rVV10 predicts that TaWSSe3 (space group P-3m1) (at 6 GPa) has a density of states within about 0.4 eV of the Fermi energy of 0.356 states/eV per atom.
DFT (PBEsol) gives Hf2TaCo9 (space group R-3m) (ε_biax = +2.25% in the (0001) plane) a density of states within about 0.4 eV of the Fermi energy of 1.495 states/eV per atom, an E_strained − E_unstrained of 17.13 meV per atom and a mean in-plane stress (negative in compression) of 9.622 GPa.